First-principles data

An N atom (bonded to H and 2 C, and to Al of the surface; donating 2 H bonds to F) of intact adsorbed HNMe2 on AlN(0001) with 3/4 ML of F (1 ML = one per top-layer Al atom) (coverage 1.00 × 10¹⁴ cm⁻²) was studied in r2SCAN ΔSCF on r2SCAN+rVV10 geometries (remark: its lab check passed, but had no case like this; the slab has an unscreened polarization field; a bond of the surface opens), where its final-state contribution to the N 1s core-level shift relative to the substrate peak equals 1.00 eV.